First-principles data

3C-SiC:Be (F-43m, [Be] = 1.5×10²¹ cm⁻³, 3.12% of C sites), neutral dopants in a periodic supercell, lattice constants fixed at the undoped r2SCAN values, -42m site symmetry, without SOC by HSE06 on r2SCAN geometries (remark: not checked against measurements; another form is close in energy, and other methods may prefer it; the valence band edge is ill-defined) => calculated mean energy of the lowest minority-spin Be p level in the gap (above the valence band edge) 0.88 eV, calculated bottom of the lowest minority-spin Be p level in the gap (above the valence band edge) 0.88 eV, calculated top of the lowest minority-spin Be p level in the gap (above the valence band edge) 0.88 eV, filling of the lowest minority-spin Be p level in the gap 100 %, share on Be of the lowest minority-spin Be p level in the gap 26 %